PtPdF8 (space group C2) (+0.5% uniaxial strain along [100]) was studied in HSE06@PBE, where its computed smallest direct gap equals 2.432 eV.